## LiIrSe2 (space group P-3m1), on the lattice of LiIrS2
LDA results
remark: without LO-TO splitting
ω_max(Γ): 413 cm^-1

## Sc₄PAsBi₂ (space group P2/m), +3.6% shear strain between [010] and [001]
SevenNet-0 (machine-learned potential) results
remark: without LO-TO splitting
ω_max(Γ): 297 cm^-1

## Pd₃TeS₃Se₂ (space group P3m1)
rVV10 results
remark: without LO-TO splitting
ω_max(Γ): 257 cm^-1

## Bi₂Ti₄Sb₅As (space group Amm2)
PBEsol results
remark: without LO-TO splitting
ω_max(Γ): 281 cm^-1

## Ge₂SnS₃Se₃ (space group P3m1)
rVV10 results
remark: without LO-TO splitting
ω_max(Γ): 333 cm^-1

## PtIn2 (space group Fm-3m), +1.5% uniaxial strain along [110]
MACE-MPA-0 (machine-learned potential) results
remark: without LO-TO splitting
ω_max(Γ): 132 cm^-1

## Hf3ZrS8 (space group C2/m)
PBEsol results
remark: without LO-TO splitting
ω_max(Γ): 411 cm^-1

## strontium silver sulfide SrAg₂S₂ (space group I4₁/amd)
PET-OMAD-S (machine-learned potential) results
remark: without LO-TO splitting
ω_max(Γ): 342 cm^-1

## gadolinium rubidium oxide GdRbO₂ (space group R3̄m)
r2SCAN results
remark: without LO-TO splitting
ω_max(Γ): 495 cm^-1

## strontium gold arsenide SrAuAs (space group P6₃/mmc)
PBEsol results
remark: without LO-TO splitting
ω_max(Γ): 169 cm^-1

## merenskyite (PdTe₂), -1% uniaxial strain along [11-20]
rev-vdW-DF2 results
remark: without LO-TO splitting
ω_max(Γ): 180 cm^-1

## Mg₄ZnCd₃Al₄ intermetallic (space group P4̄3m)
PBEsol results
remark: without LO-TO splitting
ω_max(Γ): 255 cm^-1